Task: estimate the one-shot HSE06 on r2SCAN+rVV10 orbitals and geometries result for a free-standing (111) film of 5 cation layers cut from cubic (fluorite, Fm-3m) CeO2 (with 3 NH3 taken up on each face per 51 Å² cell) (remark: not checked against measurements; some molecules are loosely bound and turn easily; sensitive to the arrangement of H; one-shot gaps come out too wide in this compound; the k-mesh can miss a band edge).
Answer: depth of the conduction band minimum below the vacuum level, averaged over both faces 1.31 eV and calculated bandgap (counting any surface states) 4.39 eV

Q: What does one-shot HSE06 on r2SCAN+rVV10 orbitals and geometries give for a freestanding (110)-oriented rutile TiO$_{2}$ (P42/mnm) film 4 cation layers thick (2×1 supercell (38 Å²), on top and bottom faces alike 1 sets each of 3 O replaced by 2 N) (remark: not checked against measurements; one-shot gaps come out too wide in this compound; the k-mesh can miss a band edge)?
A: The average bulk-based EA of the two surfaces is 3.43 eV.

Q: What does one-shot HSE06 on r2SCAN+rVV10 orbitals and geometries give for an unsupported 8-cation-layer HfO$_{2}$ (011) slab cleaved from the monoclinic P21/c phase (1 × (2 N replacing 3 O) per surface in a 37 Å² cell) (remark: not checked against measurements; the k-mesh can miss a band edge)?
A: The average bulk-based EA of the two surfaces is 0.33 eV.

Task: estimate the one-shot HSE06 on r2SCAN+rVV10 orbitals and geometries result for I41/amd TiO$_{2}$ (anatase) as a freestanding (101) slab 6 cation layers thick (2×1 surface cell, unpassivated surfaces, 2 Gd_Ti and 1 V_O per 39 Å² supercell, dopants in the first (outermost) cation layer) (remark: not checked against measurements; one-shot gaps come out too wide in this compound; the k-mesh can miss a band edge; 4f levels left out).
Answer: χ (dopant-side surface) 2.89 eV, far-side electron affinity 4.24 eV and calculated bandgap (counting any surface states) 4.15 eV

Q: What does one-shot HSE06 on r2SCAN+rVV10 orbitals and geometries give for a Pca2_1 Hf$_{0.5}$Zr$_{0.5}$O$_{2}$ (011) slab in vacuum (8 cation layers) (polar along c, Hf and Zr ordered in alternate layers, after adsorption of 1 HCl on each face of the 37 Å² cell) (remark: not checked against measurements; it may have no barrier to the lower form; sensitive to the arrangement of H; only metastable; the k-mesh can miss a band edge)?
A: The P+ surface electron affinity is 2.89 eV.

Q: What does one-shot HSE06 on r2SCAN+rVV10 orbitals and geometries give for a free-standing (101) film of 6 cation layers cut from anatase (I41/amd) TiO2 (2×1 cell, bare, doped with 1 La for Ti and 1 F for O per 39 Å² cell, dopants in the outermost cation layer) (remark: not checked against measurements; one-shot gaps come out too wide in this compound; the k-mesh can miss a band edge)?
A: The χ (dopant-side surface) is 2.20 eV, the far-side electron affinity is 4.24 eV and the calculated bandgap (counting any surface states) is 4.11 eV.

Task: estimate the one-shot HSE06 on r2SCAN+rVV10 orbitals and geometries result for an unsupported (211) nanosheet comprising 5 cationic layers of antipolar Pbca-ZrO$_{2}$ (indices for (a, b, c) = (10.1, 5.3, 5.1) Å, substitutional NH on O sites, 4 per 91 Å² on each side) (remark: not checked against measurements; sensitive to the arrangement of H; the k-mesh can miss a band edge).
Answer: average bulk-based EA of the two surfaces 1.75 eV

Q: What does r2SCAN+rVV10 give for an unsupported (11$\bar{2}$0)-oriented slab of 8 cation layers from the P-3m1 hexagonal polymorph of La$_{2}$O$_{3}$ (H$_{2}$O adsorbed on both surfaces at 4 per 41 Å² each, indexed to lattice parameters 3.9, 3.9 and 6.1 Å) (remark: not checked against measurements; some molecules are loosely bound and turn easily; sensitive to the arrangement of H; the k-mesh can miss a band edge)?
A: The electron affinity (EA) from the bulk conduction band minimum, higher-vacuum-level face is 1.42 eV and the electron affinity from the bulk CBM at the surface with the lower vacuum level is 1.23 eV.